r2SCAN+rVV10//rev-vdW-DF2 predicts that c-[CCHCH(O)CHCHCH]* + O* → c-[CCCH(O)CHCHCH]* + OH* on Mo(321) (remark: not checked against measurements) has a reaction energy E$_{rxn}$, non-interacting separate adsorbates of -0.14 eV.
optB88-vdW//rev-vdW-DF2 gives the reaction Sc(CH3NCH2)(N(CH3)2)* → Sc(N(CH3)2)* + CH3NCH2* on Al/Sc-terminated Al3Sc(111) (remark: this method puts whole depositions too far uphill) a reaction energy E$_{rxn}$, non-interacting separate adsorbates of 0.24 eV.